{"compound": "Ir-Rh-In compound Ir3RhIn4", "space_group": "#139", "system": "neutral interstitial nitrogen, 32-atom cell", "method": "HSEsol", "D(E) averaged from about 0.4 eV below to about 0.4 eV above E_F [states/eV per atom]": 0.388}
{"compound": "Ta-Ir compound Ta3Ir", "space_group": "#223", "method": "DFT (LDA)", "D(E) averaged from about 0.4 eV below to about 0.4 eV above E_F [states/eV per atom]": 0.592}
{"compound": "Cr-Ni compound CrNi7", "space_group": "#225", "system": "silver substituting for nickel (next to 12 Ni), 1 in 28", "method": "DFT-r2SCAN", "D(E) averaged from about 0.4 eV below to about 0.4 eV above E_F [states/eV per atom]": 1.181, "spin polarization near the Fermi level [%]": -25.86, "total magnetic moment per cell [Bohr magnetons]": 27.61, "maximum atom-resolved spin moment [Bohr magnetons]": 2.792}
{"compound": "strontium gold arsenide SrAuAs", "space_group": "#187", "system": "neutral interstitial arsenic, 36-atom cell", "method": "DFT-r2SCAN", "remark": "doubtful", "D(E) averaged from about 0.4 eV below to about 0.4 eV above E_F [states/eV per atom]": 0.152}
{"compound": "Co-Cu compound Co7Cu3", "space_group": "#156", "system": "nickel substituting for cobalt (site 7 of 7), 14.3% Ni", "method": "OFR2", "D(E) averaged from about 0.4 eV below to about 0.4 eV above E_F [states/eV per atom]": 0.775, "spin polarization near the Fermi level [%]": -58.63, "total magnetic moment per cell [Bohr magnetons]": 10.58, "maximum atom-resolved spin moment [Bohr magnetons]": 1.717}
{"compound": "hexagonal TaSi2", "system": "rhenium substituting for tantalum, 1 in 18", "method": "DFT-HSE06", "D(E) averaged from about 0.4 eV below to about 0.4 eV above E_F [states/eV per atom]": 0.237}
{"compound": "Y2Rh3Cu", "space_group": "R-3m", "system": "neutral Y vacancy, 24-atom cell", "method": "vdW-DF2", "remark": "doubtful: the average over energy may be far from the value at the Fermi level itself, and can even change the other way", "D(E) averaged from about 0.4 eV below to about 0.4 eV above E_F [states/eV per atom]": 0.766}
{"compound": "potassium palladium nickel hydride K2PdNiH6", "space_group": "#164", "system": "copper substituting for nickel, 1 in 6", "method": "MS-PBEl", "D(E) averaged from about 0.4 eV below to about 0.4 eV above E_F [states/eV per atom]": 0.104}
{"compound": "Sc3Ru2Ni", "space_group": "P4/mmm", "system": "neutral H interstitial, 24-atom cell", "method": "vdW-DF-cx", "D(E) averaged from about 0.4 eV below to about 0.4 eV above E_F [states/eV per atom]": 0.475}
{"compound": "BaMg2AgIn", "space_group": "I4mm", "system": "neutral O interstitial, 45-atom cell", "method": "DFT (LDA)", "D(E) averaged from about 0.4 eV below to about 0.4 eV above E_F [states/eV per atom]": 0.665}
{"compound": "RuPtNi2Al4", "space_group": "P4/mmm", "system": "neutral Pt-on-Al antisite, 32-atom cell", "method": "DFT-HSE06", "D(E) averaged from about 0.4 eV below to about 0.4 eV above E_F [states/eV per atom]": 0.268}
{"compound": "titanium aluminum carbide Ti3AlC", "space_group": "#166", "system": "palladium substituting for aluminum, 1 in 7", "method": "DFT-PBEsol", "D(E) averaged from about 0.4 eV below to about 0.4 eV above E_F [states/eV per atom]": 0.651}
{"compound": "Ag4GeSb3Te8", "space_group": "#166", "method": "DFT-r2SCAN", "D(E) averaged from about 0.4 eV below to about 0.4 eV above E_F [states/eV per atom]": 0.274}
{"compound": "iron aluminum silicide FeAl3Si2", "space_group": "#60", "system": "germanium substituting for silicon, 1 in 8", "method": "r2SCAN+rVV10", "D(E) averaged from about 0.4 eV below to about 0.4 eV above E_F [states/eV per atom]": 0.245}
{"compound": "cubic ZrN", "method": "HISS", "D(E) averaged from about 0.4 eV below to about 0.4 eV above E_F [states/eV per atom]": 0.268}
{"compound": "NaLaFeWO6", "space_group": "P21", "system": "Ca substituting for La, 1 in 4", "method": "r2SCAN+rVV10", "D(E) averaged from about 0.4 eV below to about 0.4 eV above E_F [states/eV per atom]": 0.153, "spin polarization near the Fermi level [%]": -100, "total magnetic moment per cell [Bohr magnetons]": 17, "maximum atom-resolved spin moment [Bohr magnetons]": 3.745}
{"compound": "Pt-Ag-Hg-Cu compound PtAg3HgCu3", "space_group": "#47", "method": "DFT-r2SCAN", "D(E) averaged from about 0.4 eV below to about 0.4 eV above E_F [states/eV per atom]": 0.262}
{"compound": "V-Cr compound V5Cr", "space_group": "#65", "method": "DFT-PBEsol", "D(E) averaged from about 0.4 eV below to about 0.4 eV above E_F [states/eV per atom]": 1.413}
{"compound": "Zr-Nb-Zn compound ZrNbZn6", "space_group": "#123", "method": "vdW-DF", "D(E) averaged from about 0.4 eV below to about 0.4 eV above E_F [states/eV per atom]": 0.539}
{"compound": "W-Mn-Pd compound WMnPd14", "space_group": "#123", "system": "neutral tungsten antisite on the palladium site (site 4 of 5), 32-atom cell", "method": "DFT-HSE06", "D(E) averaged from about 0.4 eV below to about 0.4 eV above E_F [states/eV per atom]": 0.541, "spin polarization near the Fermi level [%]": -4.43, "total magnetic moment per cell [Bohr magnetons]": 8.231, "maximum atom-resolved spin moment [Bohr magnetons]": 4.389}
{"compound": "calcium ruthenium bismuth oxide CaRuBi2O8", "space_group": "#10", "system": "neutral missing oxygen atom (site 1 of 3), 24-atom cell", "method": "HSE12+SOC", "D(E) averaged from about 0.4 eV below to about 0.4 eV above E_F [states/eV per atom]": 0.179}
{"compound": "platinum tantalum selenide PtTa2Se6", "system": "neutral missing tantalum atom in a sheet, 27-atom cell", "method": "r2SCAN+D3(BJ)-ATM", "D(E) averaged from about 0.4 eV below to about 0.4 eV above E_F [states/eV per atom]": 0.197}
{"compound": "USbTe", "space_group": "P4/nmm", "system": "neutral Te vacancy, 24-atom cell", "method": "DFT-r2SCAN", "D(E) averaged from about 0.4 eV below to about 0.4 eV above E_F [states/eV per atom]": 0.855, "spin polarization near the Fermi level [%]": 74.26, "total magnetic moment per cell [Bohr magnetons]": 22.93, "maximum atom-resolved spin moment [Bohr magnetons]": 2.714}
{"compound": "L10 PtCo", "system": "scandium substituting for cobalt, 1 in 16", "method": "DFT-r2SCAN", "D(E) averaged from about 0.4 eV below to about 0.4 eV above E_F [states/eV per atom]": 0.775, "spin polarization near the Fermi level [%]": -62.30, "total magnetic moment per cell [Bohr magnetons]": 35.65, "maximum atom-resolved spin moment [Bohr magnetons]": 2.182}